DFT results

According to ωB97M-V//r2SCAN+rVV10, MoO2Cl2 adsorbed on bare InP(110) (coverage 0.68 per nm², intact) (remark: the same calculation in r2SCAN+rVV10 missed its lab check) has an adsorption energy E_ads (negative = exothermic) of -1.52 eV.